Simulation summary

trigonal Al₃SbAs₂ [P3̄m1, trigonal], P3̄m1 ordering, 17% unlike pairs
functional: TPSS
remark: doubtful: it includes the strain energy of another functional's geometry
formation energy from the elements: -0.14 eV atom⁻¹